Calculated properties

Ge substituting for Co in hcp Co in P63/mmc (1 in 36) was studied in DFT-PBEsol (remark: doubtful), where its total magnetic moment per cell equals 53.93 μB.

Within mTASK, phosphorus at the zinc position (P(Zn)) in Al2ZnO4 spinel in Fd-3m (1 out of 8) is found to have a total magnetic moment per cell of 0.995 μB and a maximum site-projected spin moment of 0.411 μB.

Zn substituting for Ga (site 4 of 4) in Ga4SeS3 in P-6m2 (1 in 24) was studied in rMS-RPBEl (remark: doubtful), where its total magnetic moment per cell equals 0.126 μB and its maximum site-projected spin moment equals 0.021 μB.

Within DFT-HSE06, lutetium at the hafnium position (Lu(Hf)) (site 2 of 2) in monoclinic Hf3N4 in C2/m (1 out of 12) (remark: doubtful) is found to have a total magnetic moment per cell of 0.996 μB.